compound & symmetry & system & functional & remark & result \\
\hline
gaseous Al(NH3) & - & name: amminealuminium & ωB97M-V//ωB97X-D3(BJ) & - & Al 3p share of the extra electron's orbital in the fragmented anion 100 %; root-mean-square radius of the extra electron's orbital in the fragmented anion 2.7 Å \\
dissociative electron attachment to gas-phase NiClBr yielding NiBr⁻ + Cl & - & - & ωB97M-V//ωB97X-D3(BJ) & not checked against measurements; a ground state's spin is unsure & thermochemical threshold energy at 0 K 2.30 eV \\
antipolar orthorhombic (Pbca) ZrO2 with Gd on 6.25% of the cation sites and Nb on 6.25% of the cation sites & - & stress-free, one quasi-random Zr28Gd2Nb2O64 cell & r2SCAN+rVV10 & - & volume per cation site 33.87 Å³ \\
reduced-density amorphous InGaZnO$_{4}$ (ρ = 4.75 g cm⁻³) & - & O atom (neighbours Ga at 1.84 Å (which has 4 O), Ga at 1.89 Å (4 O), In at 2.31 Å (4 O); 3.07 Å from the defect) at an O vacancy (charge +1; the missing O was bonded to 2 In, 1 Ga and 1 Zn; nearest metals Ga at 1.9 Å, Zn at 2.4 Å, In at 2.7 Å, In at 2.8 Å and Zn at 3.4 Å) & r2SCAN & not checked against measurements; a learned potential made the glass; this form is never the stable one in HSE06 & isotropic ¹⁷O hyperfine coupling -64.1 MHz; principal ¹⁷O hyperfine value (smallest in size) -48.9 MHz; principal ¹⁷O hyperfine value (middle in size) -49.2 MHz; principal ¹⁷O hyperfine value (largest in size) -94.1 MHz \\
K atom inserted into amorphous Nb$_{2}$O$_{5}$ & - & defect charge +1, energetically preferred site of each cell, arithmetic mean over cells & r2SCAN & a learned potential made the glass & Bader charge of K 0.88 e; net spin moment 0 μB \\
slab model of the tetragonal ZrO$_{2}$ (112) surface (P42/nmc, free-standing, 3 cation layers) & - & clean slab with symmetry constraints, indexed to a 3.6 × 3.6 × 5.2 Å bulk cell & r2SCAN+rVV10 & not checked against measurements; keeps its phase only while its symmetry is held & effective coordination number in cation layer 1 (counted from the surface, mean of both faces) 4.8; effective coordination number in cation layer 2 (counted from the surface, mean of both faces) 4.7 \\
surface reaction Al(CH$_{2}$CHCH$_{2}$)(CH$_{3}$)_ads → Al(CH$_{2}$CHCH$_{2}$)_ads + CH$_{3}$_ads at the Al/Rh-terminated (110) surface of RhAl & - & - & RPBE//rev-vdW-DF2 & this method puts whole depositions too far uphill & reaction energy (each species adsorbed separately) 0.31 eV \\
cubic indium monoarsenide & F$\bar{4}$3m & point defect Cu$_{\mathrm{i}}$, q = +1, without phonon-carrier scattering & PBEsol (partly with r2SCAN force constants) + T-matrix and Boltzmann transport & the same calculation in r2SCAN missed its lab check on dopants that give free carriers; the defect's scattering is probably a little low; the host's gap nearly or wholly closes in this functional & threshold defect concentration (lowering the lattice thermal conductivity at 300 K by 10%) 1.2e+19 cm⁻³; threshold defect concentration (lowering the lattice thermal conductivity at 300 K by 50%) 2.5e+20 cm⁻³ \\
amorphous Ta$_{2}$O$_{5}$ film surface with an areal OH density of 4.7/nm² & - & reaction O-H* + Ru(tmm)(CO)3 → O-Ru(CO)3(tmm·H)* (Ru(tmm)(CO)3 = tricarbonyl(trimethylenemethane)ruthenium) at a full inhibitor layer of trimethoxy(propyl)silane (bound by Si(nPr)(OMe)3 + H* → SiC5H13O2* + CH4O; 1.6 per nm²), supercell area 1.27 nm², p$_{gas}$ = 10 Pa & transition-state theory on HSE06-D3(BJ)//r2SCAN+rVV10 & not checked against measurements; a higher saddle may lie on the way; an unconfirmed saddle; one patch of a glass that a learned potential made; the product can fall back, so it assumes a further step that takes 1 s; the slab has a lower form; with estimated vibrations & log10 of the net rate per site in s⁻¹, ignoring competing reactions (150 °C) -10.5; log10 of the net rate per site in s⁻¹, ignoring competing reactions (250 °C) -9.2; log10 of the net rate per site in s⁻¹, ignoring competing reactions (350 °C) -10.0 \\
non-crystalline In-Zn oxide of metal composition In:Zn = 1:3 & - & In atom (bonded to 5 O; to 6 O without the defect; 2.69 Å from the defect) at an O vacancy holding one H (charge +1; as H on metal; the missing O was bonded to 3 In and 1 Zn; nearest metals Zn at 2.0 Å, In at 2.1 Å, In at 2.2 Å, In at 2.7 Å and Zn at 2.8 Å) & r2SCAN & such values missed their lab check, which had only other elements; a learned potential made the glass & quadrupole coupling C_Q of ¹¹⁵In 160 MHz; field-gradient asymmetry η 0.29 \\
single As atom adsorbed on a free-standing β-arsenene monolayer & - & - & dielectric-dependent range-separated hybrid r2SCAN & depends on the cell's size; such values missed their lab check & transition level above valence band (+1/0) 0.37 eV; transition level below conduction band (+1/0) 2.71 eV; transition level relative to the vacuum level (+1/0) -5.92 eV; transition level above valence band (0/-1) 2.08 eV; transition level below conduction band (0/-1) 1.00 eV; transition level relative to the vacuum level (0/-1) -4.21 eV \\
hafnon (hafnium(IV) silicate) & - & V$_{\mathrm{Si}}$-H$_{\mathrm{i}}$, ground-state structure at each charge state q & HSE06 & not checked against measurements & change in formation energy at a hydrostatic volume change of -1.5% (charge -3, Fermi level at the valence band top) 194 meV; change in formation energy at a hydrostatic volume change of +1.5% (charge -3, Fermi level at the valence band top) -226 meV; change in formation energy at -2% biaxial strain in the (001) plane (charge -3, Fermi level at the valence band top) 206 meV; change in formation energy at +2% biaxial strain in the (001) plane (charge -3, Fermi level at the valence band top) -338 meV; change in formation energy at -1% strain under uniaxial stress along [100] in the most favourable orientation (charge -3, Fermi level at the valence band top) 42 meV; change in formation energy at +1% strain under uniaxial stress along [100] in the most favourable orientation (charge -3, Fermi level at the valence band top) -81 meV \\
gaseous Al(NMe2)3 & - & name: tris(dimethylamido)aluminium & ωB97M-V//ωB97X-D3(BJ) & - & vertical ionization energy 7.92 eV \\
wz-Al$_{0.75}$Sc$_{0.25}$N:Ca,Ti with 8.33% Ca and 8.33% Ti as percentages of all cation sites & - & cell and ions relaxed to zero stress, single Al$_{28}$Sc$_{12}$Ti$_{4}$Ca$_{4}$N$_{48}$ SQS cell & r2SCAN & the same calculation in r2SCAN+rVV10 missed its lab check & optical permittivity perpendicular to c 5.24; optical permittivity along c 5.50 \\
amorphous SiO$_{2}$ surface model (OH coverage = 4.1 nm⁻²) & - & band of the skeletal bend at Si bonded to C and three O (the higher in wavenumber of 2 such; one mode per cell) at the reacting site after the step O-H* + SiPh(OMe)3 → O-SiPh(OMe)2* + MeOH, in-plane cell area of 1.5 nm² & PBEsol & not checked against measurements; one small patch, and a learned potential made the glass; the product may have lower forms; less sure, as it couples to atoms that were held & infrared intensity (per cell, field normal to the surface) 2.9 km/mol \\
one Mg atom on a free-standing h-BN sheet, one layer thick, with a 21.8° grain boundary built from 5-7 dislocation cores with B-B bonds & - & relaxed adsorption geometry, approach from above & r2SCAN+rVV10 & this method missed its lab check & height above the sheet's mid-plane 2.96 Å \\